the gas-phase reaction Cu(tfac)2 → Cu(tfac) + tfac (tfac: trifluoroacetylacetonato) was studied in a collision-limit estimate on ωB97M-V//PBE0-D3(BJ) (remark: not checked against measurements), where its log10 of the upper limit to the high-pressure-limit rate constant (s⁻¹) at 200 °C equals -11.9, its log10 of the upper limit to the high-pressure-limit rate constant (s⁻¹) at 300 °C equals -6.1 and its log10 of the upper limit to the high-pressure-limit rate constant (s⁻¹) at 400 °C equals -2.1.
the gas-phase reaction BBr3(NCMe) → BBr3 + MeCN (NCMe: acetonitrile) was studied in a collision-limit estimate on r2SCAN-D4//PBE0-D3(BJ) (remark: not checked against measurements; at the collision or kT/h limit), where its log10 of the upper limit to the high-pressure-limit rate constant (s⁻¹) at 300 °C equals 13.1.
Within a collision-limit estimate on ωB97M-V//PBE0-D3(BJ), the gas-phase reaction Sn(allyl)Me3 → SnMe3 + allyl (remark: not checked against measurements) is found to have a log10 of the upper limit to the high-pressure-limit rate constant (s⁻¹) at 200 °C of -6.8, a log10 of the upper limit to the high-pressure-limit rate constant (s⁻¹) at 300 °C of -2.4 and a log10 of the upper limit to the high-pressure-limit rate constant (s⁻¹) at 400 °C of 0.7.
Within a collision-limit estimate on ωB97M(2)//PBE0-D3(BJ), the gas-phase reaction GeH2(OMe2) → GeH2 + Me2O (remark: not checked against measurements) is found to have a log10 of the upper limit to the high-pressure-limit rate constant (s⁻¹) at 200 °C of 8.9, a log10 of the upper limit to the high-pressure-limit rate constant (s⁻¹) at 300 °C of 10.3 and a log10 of the upper limit to the high-pressure-limit rate constant (s⁻¹) at 400 °C of 11.2.
Within a collision-limit estimate on CCSD(T)//PBE0-D3(BJ), the gas-phase reaction BCl2(NEtMe) → BCl2 + NEtMe (remark: not checked against measurements) is found to have a log10 of the upper limit to the high-pressure-limit rate constant (s⁻¹) at 200 °C of -37.8, a log10 of the upper limit to the high-pressure-limit rate constant (s⁻¹) at 300 °C of -27.7 and a log10 of the upper limit to the high-pressure-limit rate constant (s⁻¹) at 400 °C of -20.7.
the gas-phase reaction Mg(SiMe3)Cl → MgCl + SiMe3 was studied in a collision-limit estimate on ωB97M(2)//PBE0-D3(BJ) (remark: not checked against measurements), where its log10 of the upper limit to the high-pressure-limit rate constant (s⁻¹) at 200 °C equals -7.1, its log10 of the upper limit to the high-pressure-limit rate constant (s⁻¹) at 300 °C equals -2.7 and its log10 of the upper limit to the high-pressure-limit rate constant (s⁻¹) at 400 °C equals 0.4.
Within a collision-limit estimate on r2SCAN-D4//PBE0-D3(BJ), the gas-phase reaction Si(nBu)(NMe2)3 → Si(NMe2)3 + nBu (remark: not checked against measurements) is found to have a log10 of the upper limit to the high-pressure-limit rate constant (s⁻¹) at 200 °C of -15.4, a log10 of the upper limit to the high-pressure-limit rate constant (s⁻¹) at 300 °C of -8.9 and a log10 of the upper limit to the high-pressure-limit rate constant (s⁻¹) at 400 °C of -4.4.
Within a collision-limit estimate on ωB97M(2)//PBE0-D3(BJ), the gas-phase reaction P(tBu)Cl2 → PCl2 + tBu (remark: not checked against measurements) is found to have a log10 of the upper limit to the high-pressure-limit rate constant (s⁻¹) at 200 °C of -10.8, a log10 of the upper limit to the high-pressure-limit rate constant (s⁻¹) at 300 °C of -5.5 and a log10 of the upper limit to the high-pressure-limit rate constant (s⁻¹) at 400 °C of -1.7.
Within a collision-limit estimate on CCSD(T)//PBE0-D3(BJ), the gas-phase reaction SiCl3(NMe2) → SiCl2(NMe2) + Cl (remark: not checked against measurements) is found to have a log10 of the upper limit to the high-pressure-limit rate constant (s⁻¹) at 200 °C of -33.3, a log10 of the upper limit to the high-pressure-limit rate constant (s⁻¹) at 300 °C of -24.4 and a log10 of the upper limit to the high-pressure-limit rate constant (s⁻¹) at 400 °C of -18.3.
the gas-phase reaction Te(vinyl)2 → Te(vinyl) + vinyl was studied in a collision-limit estimate on PBE0-D3(BJ) (remark: not checked against measurements), where its log10 of the upper limit to the high-pressure-limit rate constant (s⁻¹) at 200 °C equals -9.3, its log10 of the upper limit to the high-pressure-limit rate constant (s⁻¹) at 300 °C equals -4.4 and its log10 of the upper limit to the high-pressure-limit rate constant (s⁻¹) at 400 °C equals -1.0.
the gas-phase reaction [BaI2]2 → 2 BaI2 was studied in a collision-limit estimate on PBE0-D3(BJ) (remark: not checked against measurements), where its log10 of the upper limit to the high-pressure-limit rate constant (s⁻¹) at 200 °C equals -3.7, its log10 of the upper limit to the high-pressure-limit rate constant (s⁻¹) at 300 °C equals 0.4 and its log10 of the upper limit to the high-pressure-limit rate constant (s⁻¹) at 400 °C equals 3.4.
the gas-phase reaction ZnFCl → ZnCl + F was studied in a collision-limit estimate on PBE0-D3(BJ) (remark: not checked against measurements), where its log10 of the upper limit to the high-pressure-limit rate constant (s⁻¹) at 200 °C equals -36.6, its log10 of the upper limit to the high-pressure-limit rate constant (s⁻¹) at 300 °C equals -27.3 and its log10 of the upper limit to the high-pressure-limit rate constant (s⁻¹) at 400 °C equals -20.7.
Within a collision-limit estimate on ωB97M-V//PBE0-D3(BJ), the gas-phase reaction [HfPh4]2 → 2 HfPh4 (remark: not checked against measurements) is found to have a log10 of the upper limit to the high-pressure-limit rate constant (s⁻¹) at 200 °C of 12.3.
Within a collision-limit estimate on r2SCAN-D4//PBE0-D3(BJ), the gas-phase reaction CdBr2 → CdBr + Br (remark: not checked against measurements) is found to have a log10 of the upper limit to the high-pressure-limit rate constant (s⁻¹) at 200 °C of -19.5, a log10 of the upper limit to the high-pressure-limit rate constant (s⁻¹) at 300 °C of -13.1 and a log10 of the upper limit to the high-pressure-limit rate constant (s⁻¹) at 400 °C of -8.6.
the gas-phase reaction AsH2(NiPr2) → AsH2 + NiPr2 was studied in a collision-limit estimate on ωB97M(2)//PBE0-D3(BJ) (remark: not checked against measurements), where its log10 of the upper limit to the high-pressure-limit rate constant (s⁻¹) at 200 °C equals -5.3, its log10 of the upper limit to the high-pressure-limit rate constant (s⁻¹) at 300 °C equals -1.1 and its log10 of the upper limit to the high-pressure-limit rate constant (s⁻¹) at 400 °C equals 1.8.
Within a collision-limit estimate on CCSD(T)//PBE0-D3(BJ), the gas-phase reaction HfCl2(OH)2 → HfCl(OH)2 + Cl (remark: not checked against measurements) is found to have a log10 of the upper limit to the high-pressure-limit rate constant (s⁻¹) at 200 °C of -39.5, a log10 of the upper limit to the high-pressure-limit rate constant (s⁻¹) at 300 °C of -29.7 and a log10 of the upper limit to the high-pressure-limit rate constant (s⁻¹) at 400 °C of -22.9.
Within a collision-limit estimate on ωB97M(2)//PBE0-D3(BJ), the gas-phase reaction ZrF4(thf) → ZrF4 + THF (thf: tetrahydrofuran) (remark: not checked against measurements) is found to have a log10 of the upper limit to the high-pressure-limit rate constant (s⁻¹) at 200 °C of 6.8, a log10 of the upper limit to the high-pressure-limit rate constant (s⁻¹) at 300 °C of 8.7 and a log10 of the upper limit to the high-pressure-limit rate constant (s⁻¹) at 400 °C of 10.0.
the gas-phase reaction Ru(PhEt)(chd) → Ru(PhEt) + chd (PhEt: ethylbenzene, chd: 1,3-cyclohexadiene) was studied in a collision-limit estimate on ωB97M-V//PBE0-D3(BJ) (remark: not checked against measurements; unsure, as CCSD(T) disagrees), where its log10 of the upper limit to the high-pressure-limit rate constant (s⁻¹) at 200 °C equals -16.3, its log10 of the upper limit to the high-pressure-limit rate constant (s⁻¹) at 300 °C equals -9.8 and its log10 of the upper limit to the high-pressure-limit rate constant (s⁻¹) at 400 °C equals -5.3.
Within a collision-limit estimate on PBE0-D3(BJ), the gas-phase reaction GaMe3(OH2) → GaMe3 + H2O (remark: not checked against measurements) is found to have a log10 of the upper limit to the high-pressure-limit rate constant (s⁻¹) at 200 °C of 12.5.
the gas-phase reaction LaCp2F → LaCp2 + F was studied in a collision-limit estimate on r2SCAN-D4//PBE0-D3(BJ) (remark: not checked against measurements), where its log10 of the upper limit to the high-pressure-limit rate constant (s⁻¹) at 200 °C equals -55.7, its log10 of the upper limit to the high-pressure-limit rate constant (s⁻¹) at 300 °C equals -43.3 and its log10 of the upper limit to the high-pressure-limit rate constant (s⁻¹) at 400 °C equals -34.5.
the gas-phase reaction BeEt2 → BeEt + Et was studied in a collision-limit estimate on ωB97M-V//PBE0-D3(BJ) (remark: not checked against measurements), where its log10 of the upper limit to the high-pressure-limit rate constant (s⁻¹) at 200 °C equals -22.0, its log10 of the upper limit to the high-pressure-limit rate constant (s⁻¹) at 300 °C equals -14.7 and its log10 of the upper limit to the high-pressure-limit rate constant (s⁻¹) at 400 °C equals -9.7.
Within a collision-limit estimate on r2SCAN-D4//PBE0-D3(BJ), the gas-phase reaction ZnMe(nPr) → ZnMe + nPr (remark: not checked against measurements) is found to have a log10 of the upper limit to the high-pressure-limit rate constant (s⁻¹) at 200 °C of -10.5, a log10 of the upper limit to the high-pressure-limit rate constant (s⁻¹) at 300 °C of -5.4 and a log10 of the upper limit to the high-pressure-limit rate constant (s⁻¹) at 400 °C of -1.8.
the gas-phase reaction WCl5(CO) → WCl5 + CO was studied in a collision-limit estimate on ωB97M-V//PBE0-D3(BJ) (remark: not checked against measurements; spin-orbit coupling is treated only roughly; at the collision or kT/h limit), where its log10 of the upper limit to the high-pressure-limit rate constant (s⁻¹) at 200 °C equals 13.0, its log10 of the upper limit to the high-pressure-limit rate constant (s⁻¹) at 300 °C equals 13.1 and its log10 of the upper limit to the high-pressure-limit rate constant (s⁻¹) at 400 °C equals 13.1.
the gas-phase reaction BCl2(NMe2) → BCl(NMe2) + Cl was studied in a collision-limit estimate on r2SCAN-D4//PBE0-D3(BJ) (remark: not checked against measurements), where its log10 of the upper limit to the high-pressure-limit rate constant (s⁻¹) at 200 °C equals -36.1, its log10 of the upper limit to the high-pressure-limit rate constant (s⁻¹) at 300 °C equals -26.8 and its log10 of the upper limit to the high-pressure-limit rate constant (s⁻¹) at 400 °C equals -20.2.